First-principles data

Task: estimate the r2SCAN meta-GGA result for an O atom (bonded to 2 Ga and 1 Zn; 3.04 Å from the defect) (the lower in shift of 2 such) at an O vacancy with one H 2.9 Å away (charge -1; as H on metal; the missing O was bonded to 3 Ga; the metals nearest to the vacant site are Ga at 1.5 Å, Ga at 1.6 Å, Ga at 2.1 Å, Ga at 3.1 Å and Ga at 3.5 Å) in amorphous Ga-Zn-O with Ga:Zn = 5:1 (remark: not checked against measurements; a learned potential made the glass; metals trap two of the electrons; without the cell's charged background, about 0.2 eV higher per unit of positive charge; with the core hole its sign may differ).
Answer: initial-state O 1s binding-energy shift (relative to its element's mean in the defect-free film) -0.15 eV and initial-state O 1s binding-energy shift (relative to the same atom without the defect) 0.12 eV

Q: What does B3LYP-D4/C-PCM give for the third intermediate (INT3) in the aqueous HF cleavage of the Si-N bond of SiF₃-NHSiH₃, a silicon nitride cluster model (4 further explicit waters, etchant at 1 mol/L, associative path; at this point: adduct)?
A: The Si-N distance (bond to the leaving group) is 1.960 Å, the Si-O distance (new bond) is 1.843 Å and the angle between the new bond and the bond to the leaving group is 89 degrees.